Simulation summary

interstitial N2 in amorphous In-Zn-O (In:Zn = 1:5), at a site beside a void where it rests at charge 0 as an N2 molecule, with N bonded to Zn at 2.26 Å, and N bonded to Zn at 2.44 Å, Fermi level at the conduction band minimum, against N2 gas / HSE06 (relaxed in HSE06) (remark: a learned potential made the glass; not checked against measurements; without dispersion; one site in one model; includes a lasting rearrangement of the glass) / charged-state formation energy (q = 0): 1.70 eV